Simulation summary

crystal & symmetry & case & theory & remark & result \\
\hline
SnSi3 & Imm2 & - & r²SCAN & - & volume 23.4 Å³/atom \\
GdTlSe2 & R-3m & - & HSEsol & - & magnetic moment 1.75 μB/atom \\
AlICl6 & P21 & - & HSE06+D3(BJ) & - & calculated widest gap near the Fermi level 3.430 eV; calculated gap between filled and empty levels 3.430 eV \\
CuMnZrS4 & Imma & neutral Mn-on-Zr antisite defect, 28-atom cell, from the pure elements & MACE-MPA-0 (machine-learned potential) & - & formation energy 2.94 eV \\
LaRhAl2 & Cmcm & (110)-oriented surface, 11.8 Å film & HSE & doubtful: it includes the strain energy of another functional's geometry & surface energy 1.47 J/m2 \\
Y4PtAl3 & Pmm2 & neutral Al vacancy (site 1 of 3), 32-atom cell & GGA-PBEsol & - & density of states within about 0.4 eV of the Fermi level 0.862 states/eV per atom \\
Pd11In5 & P2/m & neutral missing Pd atom (site 2 of 7), 32-atom cell, In-rich & r²SCAN & - & formation energy 0.42 eV \\
Ti4InN & P21/m & Pb at the In position, 1 in 4 & r2SCAN+rVV10+SOC & - & density of states within about 0.4 eV of the Fermi level 0.838 states/eV per atom \\
BaLa2SnO6 & P21/c & (001)-oriented surface, 4.4 Å film & r²SCAN & - & surface energy 1.37 J/m2 \\
ordered Co2WSi0.5Ge1.5 & Amm2 & - & r2SCAN+rVV10 & - & calculated band gap 0.00 eV \\
ordered Y2ZrAs2.5P0.5 & Cm & - & BEEF-vdW & - & density of states within about 0.4 eV of the Fermi level 0.310 states/eV per atom \\
Sc4IrZn3 & P4/mmm & neutral Sc-on-Zn antisite (site 1 of 3), 32-atom cell, from the pure elements & r²SCAN & - & formation energy 1.96 eV \\
Zr4AuGa & P4/mcc & neutral Au-on-Zr antisite defect, 24-atom cell, from the pure elements & HSE & doubtful: it includes the strain energy of another functional's geometry & formation energy -0.03 eV \\
Nb6Mo5Ru & Immm & - & GGA-PBEsol & without LO-TO splitting & highest zone-center phonon 257 cm-1 \\
ordered MoS1.5Te0.5 & P-3m1 & Se at the Te position, 1 in 6 & HSE06+D3(BJ) & - & calculated widest gap near the Fermi level 0.783 eV; calculated gap between filled and empty levels 0.783 eV \\
ordered In0.6Al0.2Ga0.2P0.4As0.6 & Pm & - & MACE-MPA-0 (machine-learned potential) & - & volume 26.0 Å³/atom \\
ordered BeCd0.25Zn0.75Te2 & P3m1 & Bi at the Zn position (site 2 of 3), 16.7% Bi & GGA-PBEsol & doubtful & net spin moment of the cell 0.216 μB; largest spin moment on one atom 0.049 μB \\
Au4Ag3Bi & Pmma & neutral Ag vacancy (site 3 of 3), 32-atom cell, from the pure elements & r2SCAN+SOC & doubtful: it includes the strain energy of another functional's geometry & formation energy 0.24 eV \\
CaYSe2F & P4/nmm & neutral missing Se atom (next to 1 Y), 30-atom cell, from the pure elements & r²SCAN & - & formation energy 2.86 eV \\
MgIn2 & I4/mmm & neutral Mg-on-In antisite, 27-atom cell, Mg-rich & GGA-PBEsol & - & formation energy -0.28 eV \\
Pd4Ag & R-3m & (10-11) surface, 7.1 Å film & BEEF-vdW & - & density of states within about 0.2 eV of the Fermi level 1.787 states/eV per atom \\
MnBi2S4 & I41/amd & Cr substituting for Mn, 1 in 4 & GGA-PBEsol & - & net spin moment of the cell 1 μB; largest spin moment on one atom 3.936 μB \\
NiRu7 & P-6m2 & - & MACE-MPA-0 (machine-learned potential) & - & transverse speed of sound in a polycrystal 3.846 km/s; elastic Debye temperature 535.0 K \\
La2Pt4CuSi3 & C222 & - & N12 & - & density of states within about 0.4 eV of the Fermi level 0.569 states/eV per atom \\
NbMo2Al8 & C2/m & (100) surface, 9.1 Å film & GGA-PBEsol & - & calculated band gap 0.00 eV \\
Ta2IrRu5Si4 & I4/mmm & - & r²SCAN & - & formation energy -0.58 eV/atom \\
La3Ni3Ge2 & - & (001) film, about 8 Å thick (on the ordered crystal's own axes), with Sc for the outermost La & HSE & - & calculated band gap 0.00 eV \\
Mg3Hf2TiN6 & C2/m & (100)-oriented surface, 19.8 Å film & HSEsol & doubtful: it includes the strain energy of another functional's geometry & surface energy 1.29 J/m2 \\
Ca4MgSn3 & C2/c & neutral Ca-on-Sn antisite defect (next to 8 Ca and 2 Sn), 32-atom cell, from the pure elements & GGA-PBEsol & doubtful & formation energy 1.59 eV \\
Ba2Si3O8 & P21/c & - & HSEsol & - & calculated smallest direct gap 6.193 eV \\
ScGeTe3 & - & I at the Te position (next to 3 Ge and 3 Sc) in a sheet, 1 in 12 & PET-OMAD-S (machine-learned potential) & - & substitution energy -0.79 eV \\
In2GaAs3 & P21 & - & DFT-LDA & doubtful: the k-points may have missed a band edge, or a crossing of bands & calculated gap between filled and empty levels 0.090 eV \\